According to hybrid DFT (HSE06), an O vacancy near the interface of HfO2 on GaN(0001) (1.5 Å into the amorphous HfO2 from interface 2, the N face, (000-1), of GaN against HfO2, at a site bonded to 3 Hf) (remark: one site in one model; the defect moves or rebonds away from this site; this method missed its lab check; includes rebonding) has a vertical CTL from q = +1 to q = 0 with respect to the GaN VBM of 3.51 eV, a lattice relaxation energy following the vertical +1 → 0 transition of 1.29 eV, a vertical CTL from q = 0 to q = +1 with respect to the GaN VBM of 0.27 eV, a lattice relaxation energy following the vertical 0 → +1 transition of 1.95 eV and a total mass-weighted displacement, +1/0 of 13.1 amu^½ Å.